1. orthorhombic CrTi2Zr2N5 (Immm, No. 71), (0 1 0) face, 8.7 Å thick: r²SCAN density of electronic states g(E) within roughly 0.2 eV on either side of the Fermi level 0.309 states/eV per atom, spin polarization ratio near the Fermi energy -22.53 %, largest local spin magnetic moment μ_spin 3.308 μB
2. GaN, (11-20) face, 4.8 Å thick: SevenNet-l3i5 (machine-learned potential) specific surface energy 1.61 J m⁻²
3. t-Te, (0001) face, 8.0 Å thick: PBEsol slab thickness between the outermost nuclei 5.565 Å
4. ZrSnS4 (C2/m), sheet, 1 layer: PBE+D3(BJ) formation energy from the elements -0.97 eV atom⁻¹
5. zinc-blende CdSe: r²SCAN calculated energy band gap 1.04 eV; vs observed: band gap = 1.7 eV (sphalerite, 300 K, direct)
6. monoclinic Ge3Si5C4 (Pm, No. 6): PBE formation energy from the elements 0.53 eV atom⁻¹
7. rhombohedral Sb2Se2Te (R3m, No. 160), isolated sheet, 2L: LDA (remark: doubtful) ionization energy 5.52 eV
8. orthorhombic MgGeN2 (Pna2_1, No. 33), (1 0 0) face, 8.3 Å thick: LDA (remark: doubtful: it includes the strain energy of another functional's geometry) specific surface energy 1.90 J m⁻²
9. trigonal TiAsCl (P3m1, No. 156): PBE+D3(BJ) (remark: without LO-TO splitting) maximum zone-center phonon frequency (no LO-TO splitting) 320 1/cm
10. rock-salt PbSe, (1 1 0) face, 8.8 Å thick: LDA E_vac − E_CBM 3.92 eV; vs observed: PbSe (Fm-3m): electron affinity = 4.2 eV
11. SnSiO4 (P21): PBE effective mass of electrons 0.61 mₑ
12. trigonal AlGa2As2Sb (P3m1, No. 156), (11-20) face, 8.4 Å thick: HSE06 ionization energy 5.34 eV